Simulation summary

Compound & Case & Theory & Remark & Slope of the formation energy with tensile biaxial strain in the (001) plane (charge -1, Fermi level at the valence band top) [meV/%] & Slope of the formation energy with tensile strain under uniaxial stress along [100] (charge -1, Fermi level at the valence band top, minimum over orientations) [meV/%] & Slope of the formation energy with tensile strain under uniaxial stress along [100] (charge -1, Fermi level at the valence band top, maximum over orientations) [meV/%] \\
\hline
β-silicon nitride & Ti–C complex (Ti_{Si}–C_{Si}), lowest-energy configuration for each charge state & r²SCAN & the supercell may bias an open shell's anisotropy; not checked against measurements & -163 & -174 & 41 \\